crystal & space group & functional & remark & formation energy from the elements [eV atom⁻¹] & observed \\
\hline
tungstic oxide & P2_1/c & revPBE & doubtful: it includes the strain energy of another functional's geometry & -2.03 & WO3 (monoclinic, P21/c): formation enthalpy = -842.7 kJ/mol (298 K) \\
BST 50/50 & Cm & r2SCAN & - & -3.47 & - \\
ZnAg2Sn & Fm-3m & PBEsol & - & 0.09 & - \\
Sc2F3Cl3 & P-6m2 & r²SCAN+rVV10 & - & -2.78 & - \\
hafnium germanate & P-4m2 & BLYP & doubtful: it includes the strain energy of another functional's geometry & -2.30 & - \\
CuPt-ordered Ga2PAs & - & PBE+D3 & doubtful: it includes the strain energy of another functional's geometry & -0.39 & - \\
WMoSe4 & P-6m2 & r²SCAN+rVV10 & - & -0.68 & - \\
In8Te3Se3S2 & Pm & r²SCAN+D3(BJ) & - & -0.58 & - \\